compound; theory; remark; reaction Gibbs energy, Δ_rG, at T = 700 K and p = 1 bar [kJ/mol]
gas-phase reaction Hf(nPr)(OMe)3 → Hf(OMe)3 + nPr; ωB97M-V//PBE0-D3(BJ); not checked against measurements; 162